Simulation summary

Fr1 Li1 Mg1 Po2 [I-4m2]
functional: r²SCAN+rVV10
average QTAIM charge of Fr: 0.76 e
average QTAIM charge of Li: 0.87 e
average QTAIM charge of Mg: 1.56 e
average QTAIM charge of Po: -1.60 e

Al1 Ir1 Mg1 Ti1 [F-43m]
functional: r2SCAN meta-GGA
theoretical minimum direct band gap: 1.48 eV
theoretical band gap with SOC: 1.04 eV

Np3 O12 Rh1 Tl2 [P1]
functional: r2SCAN meta-GGA
mean atomic volume: 18 Å^3/atom

Cu1 Na1 Pu1 S3 [Cmcm]
functional: r2SCAN meta-GGA
formation energy per atom: -1.4 eV per atom

Ce1 I6 V1 [P-31m]
functional: HSE06 hybrid DFT
theoretical minimum direct band gap: 0.58 eV

Ba1 I8 Na6 [Fm-3m]
functional: r²SCAN+rVV10
theoretical E_g^dir (with SOC): 3.98 eV

(N2H5)(N5) [P21/c]
functional: r²SCAN+rVV10
nitrogen 2p occupation number per atom: 3.4
occupied N 2p band centre relative to the VBM: -3.85 eV
hydrogen 1s occupation number per atom: 0.5
occupied H 1s band centre relative to the VBM: -6.26 eV

HgC4N3H5Cl2 [P21/m]
functional: HSE06 hybrid DFT
theoretical minimum direct band gap: 3.81 eV
theoretical band gap with SOC: 3.74 eV
theoretical E_g^dir (with SOC): 3.80 eV

Chevrel-phase TlMo6S8
functional: r2SCAN meta-GGA
450 nm reflectance: 39 %
550 nm reflectance: 41 %
633 nm reflectance: 41 %
650 nm reflectance: 40 %

Ni1 Pt8 [I4/mmm]
functional: r2SCAN meta-GGA
largest local spin moment inside an integration sphere: 1.19 Bohr magnetons
E(best non-AM order) − E(best AM order): -28 meV per magnetic atom

Ga1 H6 Li3 [P21/c]
functional: r²SCAN shifted to the HSE06 gap
direct absorption edge (α = 1 μm⁻¹): 4.09 eV
theoretical offset of the absorption onset above the band gap: 0.67 eV
direct absorption edge (α = 10 μm⁻¹): 4.81 eV
optical absorption coefficient for vertical transitions at a wavelength of 589 nm: 0.00 per μm
photovoltaic efficiency limit of a 0.5 μm film from direct optical transitions: 0.4 %

Ti8CuAg3 [P4/mmm]
functional: r2SCAN meta-GGA
hyperbolic window width: 0.00 eV
average interband dielectric loss factor ε″ over the 800–2500 nm band: 36

Co2 Hf2 Si1 [Cmmm]
functional: r2SCAN meta-GGA
density of states at the Fermi level: 0.68 per eV per atom

La2 Si3 Zn5 [P4mm]
functional: r2SCAN meta-GGA
interband contribution to ε_2 at 3 eV: 18
interband contribution to ε_2 at 5 eV: 7.5

TiV3O8 [Cc]
functional: HSE06 hybrid DFT
theoretical E_gap: 1.9 eV

Si2 Te2 Zr5 [Cmce]
functional: r2SCAN meta-GGA
mean Bader atomic volume of zirconium: 16.1 Å3
mean Bader atomic volume of silicon: 22.2 Å3
mean Bader atomic volume of tellurium: 32.1 Å3